We ran DFT (PBEsol) on Lu2Sn2O7 in C2/m and found that its E_f is -2.5 eV atom⁻¹. When WNi3 in Pm-3m is calculated with DFT (PBEsol), the E_f is 0.1 eV atom⁻¹. We ran vdW-DF2 on MgBa₂Si in Amm2, no. 38 and found that its E_f is -0.2 eV atom⁻¹. When Nb4Al3 in P6/mmm is calculated with hybrid DFT (HSE06), the E_f is -0.4 eV atom⁻¹. When Cu₃BS₄ in I4̄2m, no. 121 is calculated with DFT (LDA), the E_f is -0.5 eV atom⁻¹. We ran rev-vdW-DF2 on SnInZn₄Zr₆ in I4/mmm, no. 139 (remark: doubtful: it includes the strain energy of another functional's geometry) and found that its E_f is -0.3 eV atom⁻¹. We ran WC on Zn₂KRbAs₂ in P3̄m1, no. 164 and found that its E_f is -0.4 eV atom⁻¹. When Zr₃HfS₃Se₅ in P3m1, no. 156 is calculated with HSE06+D3(BJ), the E_f is -1.7 eV atom⁻¹. When VAu₃Te₄ in P4̄3m, no. 215 is calculated with DFT (r2SCAN) (remark: doubtful: two programs disagree under PBEsol), the E_f is -0.2 eV atom⁻¹. We ran PET-MAD-S 1.6 (machine-learned potential) on AgKSe in P6₃/mmc, no. 194 and found that its E_f is -0.8 eV atom⁻¹. When ordered HgSe₀.₂Te₀.₈ in Imm2, no. 44 is calculated with PBEsol+D3(BJ), the E_f is 0.0 eV atom⁻¹. When SnGaCo in F4̄3m, no. 216 is calculated with SevenNet-l3i5 (machine-learned potential), the E_f is -0.1 eV atom⁻¹. We ran PET-MAD-S 1.6 (machine-learned potential) on MgCuTe2 in Amm2 and found that its E_f is -0.4 eV atom⁻¹. We ran rev-vdW-DF2 on ordered Ge₀.₅Si₂.₅C in R3m, no. 160 (remark: doubtful: it includes the strain energy of another functional's geometry) and found that its E_f is 0.3 eV atom⁻¹. When In₄CdAs₄Se in R3m, no. 160 is calculated with DFT (PBEsol), the E_f is -0.3 eV atom⁻¹. We ran r2SCAN+rVV10 on Al₂ZnW in I4̄m2, no. 119 and found that its E_f is -0.1 eV atom⁻¹. We ran DFT (LDA) on Zr₂SrBaO₆ in Imm2, no. 44 and found that its E_f is -3.7 eV atom⁻¹. We ran hybrid DFT (HSE06) on PtNiLa₂Si₂ in Pc, no. 7 and found that its E_f is -1.0 eV atom⁻¹. We ran WC on ordered Ti₀.₅Zr₀.₅Ni in Amm2, no. 38 (remark: doubtful: it includes the strain energy of another functional's geometry) and found that its E_f is -0.4 eV atom⁻¹. When YGaAlAs3 in C2221 is calculated with hybrid DFT (HSE06), the E_f is -0.7 eV atom⁻¹. When NbZrLaO₆ in P312, no. 149 is calculated with DFT (PBEsol), the E_f is -3.2 eV atom⁻¹. We ran hybrid DFT (HSE06) on AlRhTi in P6₃/mmc, no. 194 and found that its E_f is -0.9 eV atom⁻¹. We ran PET-OMat-S (machine-learned potential) on TaNb₂TiC₄ in Pmm2, no. 25 and found that its E_f is -0.7 eV atom⁻¹. We ran PET-OMat-S (machine-learned potential) on Sn₄S₆TeSe in Pm, no. 6 (remark: doubtful: it includes the strain energy of another functional's geometry) and found that its E_f is -0.3 eV atom⁻¹. When Al₂In₄NSbAs₄ in Pm, no. 6 is calculated with hybrid DFT (HSE06), the E_f is -0.2 eV atom⁻¹. When AgCa₂Sb in Fm3̄m, no. 225 is calculated with PET-MAD-S 1.6 (machine-learned potential), the E_f is -0.7 eV atom⁻¹. When BaAgSbSe3 in P21/m is calculated with hybrid DFT (HSE06) (remark: doubtful: it includes the strain energy of another functional's geometry), the E_f is -0.9 eV atom⁻¹. When Hg₃BeTe₄ in P3m1, no. 156 is calculated with DFT (PBEsol), the E_f is -0.1 eV atom⁻¹. We ran TM on W₄TaTi in Cmmm, no. 65 and found that its E_f is -0.1 eV atom⁻¹. We ran r2SCAN-L on HfInS in P4/nmm (remark: doubtful: it includes the strain energy of another functional's geometry) and found that its E_f is -0.8 eV atom⁻¹. We ran DFT (PBEsol) on A15 IrNb₃ and found that its E_f is -0.4 eV atom⁻¹. When ZrSrP₂O₈ in P3̄, no. 147 is calculated with SevenNet-l3i5 (machine-learned potential), the E_f is -2.8 eV atom⁻¹.